DFT results

N-covered Nb(110) at a coverage of 4.3 N atoms/nm², starting from the clean surface, 0.92 nm² surface cell by r2SCAN+rVV10 (remark: from a provisional projection) => mean ICOHP of the intact Nb–Nb back bonds before modification, for surface Nb bonded to 1 N of the added atoms -1.94 eV, final-state average ICOHP of the unbroken back bonds to Nb of surface Nb atoms having 1 added N neighbours -1.72 eV